Simulation summary

When C6H2Br2N2O (P212121) is calculated with HSE12s, the calculated energy band gap is 2.68 eV.
When Ba₂SH₂ (I4/mmm) (lattice parameters set to Ra₂SH₂ values) is calculated with SCAN0, the calculated energy band gap is 4.17 eV.